DFT results

bilayer ZnSeO3(H2O) was studied in r2SCAN+rVV10, where its work of separation equals 0.25 J/m², its shear stiffness equals 30.8 GPa/nm and its gap between the layers' outermost nuclei equals 2.533 Å.

Fd-3m Ca2Nb2O7(110) on a F-43m CdS(110) substrate was studied in r2SCAN+rVV10, where its work of separation equals 0.40 J/m², its shortest distance across equals 2.29 Å and its interface dipole equals -0.38 eV.